DFT results

clean Y2O3(111) (bixbyite, space group Ia-3), O atom (in C2H3O2; bonded to C, and to 2 Y of the surface) of reacted acetic acid (split into C2H3O2 (on Y) and H (on O)), surface concentration Γ = 0.52 nm⁻² | r2SCAN ΔSCF on r2SCAN+rVV10 geometries (remark: its lab check passed, but had no case like this; other products may be lower) | O 1s XPS binding energy referred to the vacuum level of the surface before adsorption and calibrated to a single measured peak 536.79 eV | O 1s chemical shift referenced to the substrate's own O 1s line 2.98 eV | initial-state term of ΔEB(O 1s) relative to the substrate line 1.76 eV | final-state term of ΔEB(O 1s) relative to the substrate peak 1.22 eV
Mo(110), with half a layer of O in threefold hollows (2×1), O atom (bonded to S, and to Mo of the surface) of intact adsorbed MeSO3H, coverage 0.89 per nm² | r2SCAN ΔSCF on r2SCAN+rVV10 geometries (remark: its lab check passed, but had no case like this; at best metastable, as a reacted form is lower) | Fermi-referenced O 1s XPS binding energy calibrated to a single measured peak 532.26 eV
α-cristobalite SiO2(101) with 4.9 single silanols per nm², surface O atom (bonded to Si, and to Mo of the adsorbate; 0.4 Å below the adsorbate-free surface's top heavy atom) beside the adsorbed product of the step O-Mo(NtBu)2(NMe2)* + O → O-Mo(NtBu)2(NMeCH2)* + OH (earlier: Mo(NtBu)2(NMe2)2 binds at O-H and loses NMe2 as HNMe2), coverage 0.61 per nm² | r2SCAN ΔSCF on r2SCAN+rVV10 geometries (remark: its lab check passed, but had no case like this; the product may have lower forms) | O 1s XPS binding energy referred to the vacuum level of the surface before adsorption and calibrated to a single measured peak 536.36 eV | O 1s chemical shift referenced to the substrate's own O 1s line -1.61 eV | initial-state term of ΔEB(O 1s) relative to the substrate line -0.61 eV | final-state term of ΔEB(O 1s) relative to the substrate peak -1.00 eV
α-Al2O3 (0001) (hydroxylated, bridging OH: 15.3 nm⁻²), surface O atom (bonded to H and 2 Al, and to Sn of the adsorbate; donating 2 H bonds to O; 0.1 Å above the adsorbate-free surface's top heavy atom) beside reacted SnF4 (split into F3HOSn (with OH from the slab, on O) and F (on Al)), surface concentration Γ = 0.73 nm⁻² | HSE06 ΔSCF on r2SCAN+rVV10 geometries (remark: its lab check passed, but had no case like this; other products may be lower) | O 1s XPS binding energy referred to the vacuum level of the surface before adsorption and calibrated to a single measured peak 536.95 eV | O 1s chemical shift referenced to the substrate's own O 1s line 2.79 eV